Computed values

compound	case	theory	remark	BE(Mo 3d5/2) relative to the Fermi edge with single-line experimental calibration [eV]	Mo 3d5/2 core-level shift with respect to the substrate line [eV]	initial-state contribution to the Mo 3d5/2 core-level shift relative to the substrate peak [eV]	final-state component of the Mo 3d5/2 CLS (referenced to the substrate line) [eV]
Mo(110)-(2×1) with 0.5 ML of O in threefold hollow sites	surface Mo atom (bonded to O and 10 Mo, and to O and Mo of the adsorbate; 1.3 Å below the adsorbate-free surface's top heavy atom) beside intact adsorbed MoO2Cl2, θ = 0.89 nm⁻²	r2SCAN ΔSCF on r2SCAN+rVV10 geometries	its lab check passed, but had no case like this; partly dissociated, with a bond stretched by over 18%	227.93	0.03	0.05	-0.02